LAK on r2SCAN geometries predicts that an O atom (bonded to 2 In and 2 Zn at 2.00 to 2.27 Å) in a-InGaZnO4 model prepared by cooling at 270 K/ps (defect-free, melt-quenched sample 3) (remark: such values missed their lab check; a learned potential made the glass; the sign means little, as η is near 1) has a C_Q (e²qQ/h) of ¹⁷O of -2.14 MHz.